compound	space group	system	method	remark	result
monoclinic Al$_8$Te$_3$Se$_3$S$_2$	Pm	-	LDA	-	mean electron effective mass 0.56 electron masses
tetragonal In$_2$AlSb$_3$	I-4m2	-	PBE	doubtful	shear modulus (Hill average) 20.64 GPa; Young's modulus (Hill average) 52.71 GPa; elastic constant C11 69.80 GPa; elastic constant C12 20.41 GPa; elastic constant C13 28.97 GPa; elastic constant C33 58.28 GPa
θ-Al$_2$O$_3$	-	uniaxial strain ∥ [001]: -1.2%	MACE-MPA-0 (machine-learned potential)	-	energy relative to the unstrained cell 1.311 meV/atom; uniaxial stress, positive in tension -3.649 GPa
rhombohedral Mn$_2$OSe	R-3m	-	PET-OMat-S (machine-learned potential)	-	volume 16.1 Å³ per atom